Computed values

According to DFT (PBE), neutral V_Cd (next to 2 S and 2 Se) in triclinic Cd₃ZnS₂Se₂ (space group P1, triclinic) (32-atom cell) (remark: doubtful: the moment doesn't fit the electron count, so bands are partly filled on this k-mesh) has a theoretical largest spacing between adjacent energy levels near the Fermi level of 0.901 eV and a theoretical ε(lowest unoccupied) − ε(highest occupied) of 0.000 eV.
According to PBE+D3(BJ), Ga substituting for Al (site 1 of 4) in Al4Se3S (space group R3m) (1 in 16) has a theoretical largest spacing between adjacent energy levels near the Fermi level of 1.136 eV and a theoretical ε(lowest unoccupied) − ε(highest occupied) of 1.136 eV.
At the DFT (PBE) level, H_O in tetragonal CaSeO₄ (calcium selenate) (space group I4₁/a, tetragonal) (1 in 16) (remark: doubtful) shows a theoretical largest spacing between adjacent energy levels near the Fermi level of 1.315 eV.
At the r²SCANh level, As substituting for S (site 1 of 3) in SnGeS3Se (space group P1) (1 in 18) shows a theoretical largest spacing between adjacent energy levels near the Fermi level of 1.775 eV, a theoretical ε(lowest unoccupied) − ε(highest occupied) of 1.775 eV, a cell spin magnetic moment of 1 μB and a largest single-site spin moment (m_max) of 0.356 μB.